| Formula | Case | Theory | Remark | Result |
|---|---|---|---|---|
| 2H-phase WSe<sub>2</sub> (P63/mmc) with 4.17% Zr-for-W substitution (dopant concentration 6.7×10²⁰ cm⁻³) | bulk layered material, ordered neutral dopants, lattice constants fixed at pristine r2SCAN+rVV10 values, SOC neglected | HSE06 on r²SCAN+rVV10 geometries | not checked against measurements; its carriers are neither clearly free nor bound; the valence band edge is ill-defined | calculated centre of gravity of the impurity band in the band gap above the top of the valence band 0.06 eV; calculated lower edge of the impurity band (IB) in the bandgap relative to E<sub>V</sub> 0.02 eV; calculated energy above the VBM of the top of the impurity band in the bandgap 0.23 eV; filling fraction of the dopant-induced band in the gap 25 %; fraction of the in-gap impurity band localized on Zr 12 %; proportion of the impurity-induced gap states on the zirconium atom's nearest neighbours 12 % |
| BP (F-43m) at a substitutional Mg doping level of 6.7×10²⁰ cm⁻³ (B-site dopant fraction x = 1.56%) | periodically repeated neutral dopants, lattice constants fixed at the undoped r2SCAN values, no SOC | LAK on r²SCAN geometries | not checked against measurements; its carriers are neither clearly free nor bound; the valence band edge is ill-defined | calculated centre of gravity of the impurity band in the band gap above the top of the valence band 0.09 eV; calculated lower edge of the impurity band (IB) in the bandgap relative to E<sub>V</sub> -0.06 eV; calculated energy above the VBM of the top of the impurity band in the bandgap 0.29 eV; filling fraction of the dopant-induced band in the gap 76 %; fraction of the in-gap impurity band localized on Mg 4 %; proportion of the impurity-induced gap states on the magnesium atom's nearest neighbours 30 % |